Within PBEsol ΔSCF on r2SCAN+rVV10 geometries, an N atom (in C8H20N2Si; bonded to 2 C and Si, and to Ir of the surface) of reacted SiH2(NEt2)2 (split into C8H20N2Si (on Ir) and 2 × H (on Ir)) on clean Ir(111) (coverage 0.63 per nm²) (remark: not checked against measurements; other products may be lower) is found to have a core-level N 1s binding-energy shift (relative to N bonded to 2 C and Si in gaseous SiH2(NEt2)2, after adding the adsorbate-free surface's work function) of 0.89 eV. gaseous Rh(allyl)2 (name: bis(allyl)rhodium) was studied in binary-encounter-Bethe (BEB) theory on G0W0 levels//ωB97X-D3(BJ) (remark: not checked against measurements), where its electron-impact ionization rate coefficient (Maxwellian electrons, kT = 2 eV) equals 1.4e-15 m³/s, its electron-impact ionization rate coefficient (Maxwellian electrons, kT = 3 eV) equals 8.5e-15 m³/s, its electron-impact ionization rate coefficient (Maxwellian electrons, kT = 5 eV) equals 4.3e-14 m³/s and its electron-impact ionization rate coefficient (Maxwellian electrons, kT = 10 eV) equals 1.9e-13 m³/s.